Computed values

ordered W0.625Mo0.375 (R32, rhombohedral), neutral interstitial N atom, W-rich limit, 32-atom supercell | GGA-PBEsol | formation energy E_f: 0.02 eV
SrInB2O6 (R-3, rhombohedral), neutral O self-interstitial, 40-atom supercell, referenced to the pure elements | r²SCAN | formation energy E_f: 1.33 eV
ordered Cd0.125Zn0.875Se0.25Te0.75 (Pmm2, orthorhombic), neutral Zn vacancy (site 5 of 5), 32-atom supercell, referenced to the pure elements | GGA-PBEsol | formation energy E_f: 2.31 eV
MgSc2In (Pmmm, orthorhombic), neutral In vacancy, 32-atom supercell, referenced to the pure elements | r²SCAN | formation energy E_f: 2.72 eV
In5AlAsSb5 (Cm, monoclinic), neutral In-on-Sb antisite (site 4 of 5), 36-atom supercell, referenced to the pure elements | GGA-PBEsol (remark: doubtful) | formation energy E_f: 1.48 eV
HgB2SnO6 (R-3, rhombohedral), neutral B-on-Hg antisite, 40-atom supercell, referenced to the pure elements | LDA (remark: doubtful: it includes the strain energy of another functional's geometry) | formation energy E_f: 0.09 eV
BaMg4GeSi2 (P4/mmm), neutral Ba vacancy, 32-atom cell, from the pure elements | LDA | formation energy E_f: 3.21 eV
PdF5 (C2/c), neutral Pd vacancy, 36-atom cell, Pd-rich | LDA (remark: doubtful: it includes the strain energy of another functional's geometry) | formation energy E_f: 6.81 eV
Hf4C3Ge (P63/mmc), neutral Hf vacancy (3-fold site), 48-atom cell, from the pure elements | r²SCAN-L (remark: doubtful: it includes the strain energy of another functional's geometry) | formation energy E_f: 4.94 eV
Mg3YCu8 (Cm, monoclinic), neutral Cu vacancy (site 2 of 4), 36-atom supercell, referenced to the pure elements | r²SCAN+SOC (remark: doubtful: it includes the strain energy of another functional's geometry) | formation energy E_f: 1.24 eV
YZr5N6 (C2/m, monoclinic), neutral Zr vacancy (site 2 of 3), 36-atom supercell, referenced to the pure elements | HSE (remark: doubtful: it includes the strain energy of another functional's geometry) | formation energy E_f: 2.96 eV
Cu2SiTe3 (Cm, monoclinic), neutral Cu-on-Si antisite, 30-atom supercell, referenced to the pure elements | r²SCAN+SOC (remark: doubtful: it includes the strain energy of another functional's geometry) | formation energy E_f: -0.18 eV
Ca2RhPt3Si4 (P-4m2), neutral Si vacancy (site 1 of 3), 40-atom cell, from the pure elements | HSE (remark: doubtful: it includes the strain energy of another functional's geometry) | formation energy E_f: 1.32 eV
Ta2Mo3 (R-3m, rhombohedral), neutral Ta-on-Mo antisite (next to 4 Mo and 4 Ta), Ta-rich limit, 35-atom supercell | MS-PBEl (remark: doubtful: it includes the strain energy of another functional's geometry) | formation energy E_f: -0.30 eV
Cd2STe (I-42d), neutral Cd interstitial, 40-atom cell, from the pure elements | PET-MAD-S 1.6 (machine-learned potential) | formation energy E_f: 2.01 eV
SrLaPt2P2 (P-3m1, trigonal), neutral Pt vacancy, 24-atom supercell, referenced to the pure elements | PET-OMat-S (machine-learned potential) | formation energy E_f: 1.58 eV
Mn3FeNi12 (Cmmm), neutral H interstitial, 32-atom cell, from the pure elements | GGA-PBEsol | formation energy E_f: -0.12 eV
Sc4SiSe3 (I4/mmm), neutral Si-on-Se antisite (site 2 of 2), 32-atom cell, from the pure elements | optB88-vdW (remark: doubtful: it includes the strain energy of another functional's geometry) | formation energy E_f: 1.80 eV
YFeB (P4/nmm, tetragonal), neutral Y-on-Fe antisite, 24-atom supercell, referenced to the pure elements | MACE-MPA-0 (machine-learned potential) | formation energy E_f: 3.29 eV
ordered Hf0.5Ti0.5O2 (Pnc2, orthorhombic), neutral Hf-on-Ti antisite, 24-atom supercell, referenced to the pure elements | SCAN (remark: doubtful: it includes the strain energy of another functional's geometry) | formation energy E_f: -1.47 eV
Zr3Nb2N5 (C2/m, monoclinic), neutral Nb-on-Zr antisite (site 1 of 2), 30-atom supercell, referenced to the pure elements | OFR2 (remark: doubtful: it includes the strain energy of another functional's geometry) | formation energy E_f: 1.52 eV
Y4Al4O11 (Pm, monoclinic), neutral Al self-interstitial, 38-atom supercell, referenced to the pure elements | LDA (remark: doubtful: it includes the strain energy of another functional's geometry) | formation energy E_f: 6.70 eV
Mg7TiH16 (Fm-3m, cubic), neutral Ti self-interstitial, 24-atom supercell, referenced to the pure elements | BLYP (remark: doubtful: it includes the strain energy of another functional's geometry) | formation energy E_f: 1.69 eV
Pd8AuSn6 (R-3, rhombohedral), neutral Pd self-interstitial, 30-atom supercell, referenced to the pure elements | r²SCAN+SOC (remark: doubtful: it includes the strain energy of another functional's geometry) | formation energy E_f: -0.73 eV
ordered Zr0.5Ti1.5C (P-3m1, trigonal), neutral Ti vacancy, 36-atom supercell, referenced to the pure elements | HSE (remark: doubtful: it includes the strain energy of another functional's geometry) | formation energy E_f: 4.54 eV
Au4Ag3Bi (Pmma, orthorhombic), neutral Au-on-Ag antisite (site 1 of 3), 32-atom supercell, referenced to the pure elements | GGA-PBEsol | formation energy E_f: 0.09 eV
MgPtPd4 (Cmmm, orthorhombic), neutral Pd vacancy (site 1 of 2), 36-atom supercell, referenced to the pure elements | GGA-PBEsol | formation energy E_f: 1.58 eV
Mo6PtGa (Pm-3, cubic), neutral Ga vacancy, 32-atom supercell, referenced to the pure elements | r²SCAN+D3(BJ)-ATM | formation energy E_f: 3.87 eV
Zr3In (I4/mmm, tetragonal), neutral In-on-Zr antisite (site 1 of 2), Zr-rich limit, 36-atom supercell | r²SCAN+D3(BJ)-ATM (remark: doubtful: it includes the strain energy of another functional's geometry) | formation energy E_f: 1.06 eV
Cd5ZnS3Se3 (Cm, monoclinic), neutral Cd vacancy (site 2 of 5), 24-atom supercell, referenced to the pure elements | r²SCAN | formation energy E_f: 3.89 eV
Sr3MgAg8 (Cm, monoclinic), neutral Ag vacancy (site 2 of 4), 36-atom supercell, referenced to the pure elements | GGA-PBEsol | formation energy E_f: 0.96 eV
YNi2Al3 (P6/mmm, hexagonal), neutral Y vacancy (6-fold site), 36-atom supercell, referenced to the pure elements | optB88-vdW (remark: doubtful: it includes the strain energy of another functional's geometry) | formation energy E_f: 3.36 eV